{"compound": "Sr2Ca2AsBiO", "space_group": "I4mm", "system": "-1.5% biaxial strain in the (110) plane", "method": "DFT-r2SCAN", "electron band mass [m_0]": 0.23}
{"compound": "C4O2S4", "space_group": "#14", "system": "at 0.5 GPa", "method": "r²SCAN+D3(BJ)", "electron band mass [m_0]": 2.58}